DFT results

Rb4PbNp3O12 (Im-3m) / r2SCAN shifted to the HSE06 gap / refractive index n (λ → ∞) 2.13 / optical dielectric constant 4.55 / n at 589 nm 2.22 / Abbe value 17 / photon energy hν at the 1 per micron onset of direct absorption 3.84 eV / computed excess of the optical onset over the energy gap 0.74 eV
Sr₂MgBiSb (Cmc2₁) / r2SCAN shifted to the HSE06 gap+SOC / computed excess of the optical onset over the energy gap 0.31 eV / photon energy hν at the 10 per micron onset of direct absorption 1.99 eV / optical absorption coefficient for vertical transitions at a wavelength of 589 nm 14 per μm / ideal solar cell efficiency for a 0.5 μm thick absorber with direct absorption only 20.5 %